Task: estimate the BEEF-vdW on rev-vdW-DF2 geometries result for an ordered monolayer of the sulfonic acid C12H26O3S (R-SO3H → RSO3* + H*, R = dodecyl, H* on a surface anion) on bare monoclinic HfO2(001) (2.53 molecules per nm², 2 per cell) (remark: not checked against measurements; includes a rearrangement of the surface).
Answer: reaction energy per molecule (from the uncoated surface and the gas, negative if favourable) -3.20 eV

Task: estimate the optB88-vdW on rev-vdW-DF2 geometries result for an ordered monolayer of the carboxylic acid C13H26O2 (R-COOH → RCOO* + ½ H2, R = dodecyl) on bare TiN(100) (4.48 molecules per nm², 2 per cell) (remark: not checked against measurements).
Answer: reaction energy per molecule (from the uncoated surface and the gas, negative if favourable) -3.83 eV